1. monoclinic Ag2Cd2Pt in Cm, #8: WC density of electronic states g(E) within roughly 0.4 eV on either side of the Fermi level 0.316 states/eV per atom
2. hexagonal AgAuSr in P-6m2, #187: MACE-MPA-0 (machine-learned potential) K_0 38 GPa